Crystal; Method; Remark; Bond dissociation energy at 0 K [eV]
reaction MoBr(g) → Mo(g) + Br(g); r2SCAN-D4//ωB97X-D3(BJ); "not checked against measurements; includes a large, rough spin-orbit shift"; 3.21